DFT results

Calculations on CrP (P-6m2) with r²SCAN yield a density of states within about 0.4 eV of the Fermi energy of 0.529 states/eV per atom.
Calculations on BiMnSe3 (010) (#11) (film 12.7 angstroms in thickness) with HSE yield a work function φ of 5.1 eV.